When the (11-20) facet of YScAlN3 in P3m1, no. 156 (8.0 Å film) is calculated with PBEsol, the electron affinity is 2.5 eV.

We ran rev-vdW-DF2 on the (1 0 0) facet of LaRuSi3 in I4mm, no. 107 (4.3 Å film) (remark: doubtful: it includes the strain energy of another functional's geometry) and found that its surface energy is 1.5 J/m².

We ran PBEsol on the (110) surface of ZnTe in F-43m (4.3 Å film) and found that its surface energy is 0.3 J/m². In experiments on it, the surface energy is 0.56 J/m² ((110) face, fracture energy, fracture experiments).

When the (001) surface of NiAl in P213 (4.6 Å film) is calculated with PBE, the mean distance to the nearest neighbour is 2.375 Å, the distance between the film's outermost nuclei is 3.012 Å and the shortest distance between two atoms is 2.351 Å.